Calculated properties

r²SCAN predicts that Na4BiH in No. 36 has a formation energy of -0.4 eV atom⁻¹.

r²SCAN predicts that K2CuInP2 in Ibam has a formation energy of -0.4 eV atom⁻¹.

r²SCAN gives K2CuAlF6 in No. 139 a formation energy of -3.0 eV atom⁻¹.

PBEsol, at 300 K with vibrations predicts that SrLaNi4P4 in No. 129 has a finite-temperature volume V at 300 K (DFT-PBEsol, vibrations included) of 15.23 Å³/atom.

r²SCAN+rVV10 predicts that CuAu-ordered CuGaTe2 has a calculated band gap of 0.1 eV. When CuGaTe2 (phase not stated) is measured, the band gap is 1.23 eV (298 K, direct).

r²SCAN+D4 gives HgU2O7 in R3m a magnetic moment per atom of 0.0 μ_B/atom.

r²SCAN predicts that Au2SiP2 in No. 122 has an average volume per atom of 18 Å³/atom.

HSE06 gives cubic perovskite CsCaF3 an ε_∞ of 2.19, a min. optical phonon freq. of 86 cm^-1 and a frequency of the highest phonon mode of 435 cm^-1.

r²SCAN+rVV10 predicts that NaRaF3 in No. 127 has a static dielectric constant of 19.

r²SCAN predicts that AcTeSe in No. 129 has a width of the transparency window above the lowest plasmon of 0.56 eV, a width of the hyperbolic energy window of 1.85 eV, a chroma C* of 42, a L* colour parameter of 61, a redness (a*) of 33 and a colour coordinate b* of 26.

r²SCAN gives CaLaTc4Si4 in No. 123 (remark: the magnetic order is undecided) a magnetic moment per atom of 0.0 μ_B/atom.

isotropic Eliashberg theory in PBEsol predicts that AgSe2 in No. 58 has a superconducting critical temperature T_c from the isotropic Eliashberg equations of 1.4 K.